Computed values

1. interstitial N near the interface of amorphous Al2O3 on amorphous InGa3Zn2O8, 0.7 Å into the amorphous InGa3Zn2O8 from interface 2, bonded to 1 In + 2 O at charge +3, bonded to 1 Ga + 1 O + 2 Zn at charge -1: TASK (remark: one site in one model; shallow levels aren't counted; includes a wider rearrangement of the stack; a more oxidized form may be more stable) stable charge with the Fermi level at the VBM of amorphous InGa3Zn2O8 3 e, stable charge with the Fermi level at the CBM of amorphous InGa3Zn2O8 -1 e